Computed values

Crystal & Space group & Case & Method & Remark & Result \\
\hline
Si3N4 & - & recoiling Si atom, β-Si3N4 structure, bonded to 4 N, 182-atom cell at 0 K, kicked along [-0.23 -0.31 0.54 1], 41° from pointing at a bonded neighbour, on a line that passes 0.8 Å from the N atom 3.8 Å ahead, one trajectory after a recoil of 56.3 eV & r2SCAN molecular dynamics & - & recoil atom kinetic energy after 36.22 fs 1.71 eV; recoil atom kinetic energy after 56.3 fs 0.70 eV; recoil atom kinetic energy after 83.27 fs 1.04 eV; recoil atom kinetic energy after 124.15 fs 0.51 eV; recoil atom kinetic energy after 184.66 fs 1.01 eV; recoil atom kinetic energy after 277.88 fs 0.15 eV \\
Si (silicon) & No. 227 & Si recoil, bonded to 4 Si, 144-atom cell at 0 K, kicked about 3° off [111], 3° from pointing at a bonded neighbour, on a line that passes 0.1 Å from the Si atom 2.4 Å ahead, one trajectory after a recoil of 13.1 eV & r2SCAN molecular dynamics & - & recoil atom kinetic energy after 3.58 fs 12.01 eV; recoil atom kinetic energy after 4.82 fs 10.97 eV; recoil atom kinetic energy after 7.51 fs 7.35 eV; recoil atom kinetic energy after 11.07 fs 2.04 eV; recoil atom kinetic energy after 16.54 fs 0.09 eV; recoil atom kinetic energy after 25.19 fs 0.67 eV \\
SiO₂ (silica) & - & O recoil, α-quartz structure, bonded to 2 Si, 180-atom cell at 0 K, kicked about 3° off the line of one of its bonds, away from that neighbour, 43° from pointing at a bonded neighbour, 109° from the c axis, on a line that passes 1.1 Å from the Si atom 1.2 Å ahead, one trajectory after a recoil of 18.8 eV & r2SCAN molecular dynamics & - & recoil atom kinetic energy after 29.12 fs 1.35 eV; recoil atom kinetic energy after 41.32 fs 0.35 eV; recoil atom kinetic energy after 62.85 fs 0.76 eV; recoil atom kinetic energy after 94.82 fs 0.08 eV; recoil atom kinetic energy after 141.58 fs 0.19 eV; recoil atom kinetic energy after 211.02 fs 0.01 eV \\
HfO₂ (hafnium oxide) & - & O recoil, monoclinic baddeleyite structure, axes a < b < c, β = 99°, bonded to 4 Hf, 192-atom cell at 0 K, kicked about 3° off the line of one of its bonds, towards that neighbour, 3° from pointing at a bonded neighbour, 53° from the c axis, on a line that passes 0.1 Å from the Hf atom 2.1 Å ahead, one trajectory after a recoil of 35.7 eV & r2SCAN molecular dynamics & the pseudopotentials are a few % off in the closest collision & recoil atom kinetic energy after 2.71 fs 30.72 eV; recoil atom kinetic energy after 3.81 fs 22.47 eV; recoil atom kinetic energy after 5.58 fs 2.66 eV; recoil atom kinetic energy after 8.49 fs 16.21 eV; recoil atom kinetic energy after 12.57 fs 25.32 eV; recoil atom kinetic energy after 18.44 fs 19.62 eV \\
ordered Si₀.₅Ge₀.₅ & No. 216 & Ge recoil, bonded to 4 Si, 144-atom cell at 0 K, kicked along [-0.08 -1 -0.75], 33° from pointing at a bonded neighbour, on a line that passes 0.6 Å from the Ge atom 3.9 Å ahead, one trajectory after a recoil of 17.2 eV & r2SCAN molecular dynamics & - & recoil atom kinetic energy after 663.88 fs 0.25 eV \\
SiC (silicon carbide) & No. 186 & C recoil, 4H polytype, on one of the polytype's inequivalent sites, bonded to 4 Si, 192-atom cell at 0 K, kicked along [0.59 -1 0.41 -0.04], 34° from pointing at a bonded neighbour, on a line that passes 0.4 Å from the C atom 3.0 Å ahead, one trajectory after a recoil of 29.7 eV & r2SCAN molecular dynamics & - & recoil atom kinetic energy after 2.58 fs 25.23 eV; recoil atom kinetic energy after 3.63 fs 21.04 eV; recoil atom kinetic energy after 4.73 fs 17.14 eV; recoil atom kinetic energy after 7.24 fs 15.94 eV; recoil atom kinetic energy after 10.75 fs 13.59 eV; recoil atom kinetic energy after 16.13 fs 6.83 eV \\
AlN (aluminum nitride) & No. 186 & N recoil, wurtzite structure, bonded to 4 Al, 192-atom cell at 0 K, kicked about 3° off [0001], 69° from pointing at a bonded neighbour, on a line that passes 0.2 Å from the Al atom 3.1 Å ahead, one trajectory after a recoil of 74 eV & r2SCAN molecular dynamics & - & recoil atom kinetic energy after 292.02 fs 0.09 eV; recoil atom kinetic energy after 438.84 fs 0.07 eV; recoil atom kinetic energy after 657.18 fs 0.11 eV \\
C (carbon) & No. 227 & C recoil, bonded to 4 C, 184-atom cell at 0 K, kicked along [0.69 1 -0.38], 54° from pointing at a bonded neighbour, on a line that passes 0.8 Å from the C atom 4.3 Å ahead, one trajectory after a recoil of 46.9 eV & r2SCAN molecular dynamics & - & recoil atom kinetic energy after 24.5 fs 2.43 eV; recoil atom kinetic energy after 37.18 fs 0.74 eV; recoil atom kinetic energy after 54.44 fs 1.20 eV; recoil atom kinetic energy after 81.93 fs 0.39 eV; recoil atom kinetic energy after 122.04 fs 0.32 eV; recoil atom kinetic energy after 181.55 fs 0.03 eV \\
MgO (magnesium oxide) & No. 225 & O recoil, bonded to 6 Mg, 184-atom cell at 0 K, kicked along [0.2 -0.44 1], 26° from pointing at a bonded neighbour, on a line that passes 0.8 Å from the Mg atom 4.6 Å ahead, one trajectory after a recoil of 42.8 eV & r2SCAN molecular dynamics & - & recoil atom kinetic energy after 2.48 fs 40.26 eV; recoil atom kinetic energy after 3.98 fs 34.29 eV; recoil atom kinetic energy after 5.54 fs 24.64 eV; recoil atom kinetic energy after 8.63 fs 18.59 eV; recoil atom kinetic energy after 12.36 fs 16.75 eV; recoil atom kinetic energy after 18.88 fs 7.84 eV \\
GaAs (gallium arsenide) & No. 216 & As recoil, bonded to 4 Ga, 144-atom cell at 0 K, kicked along [-0.08 -1 -0.75], 33° from pointing at a bonded neighbour, on a line that passes 0.6 Å from the As atom 4.0 Å ahead, one trajectory after a recoil of 24.8 eV & r2SCAN molecular dynamics & - & recoil atom kinetic energy after 5.55 fs 23.56 eV; recoil atom kinetic energy after 8.46 fs 21.77 eV; recoil atom kinetic energy after 13.12 fs 17.59 eV; recoil atom kinetic energy after 18.35 fs 14.08 eV; recoil atom kinetic energy after 27.89 fs 12.76 eV; recoil atom kinetic energy after 40.5 fs 8.65 eV \\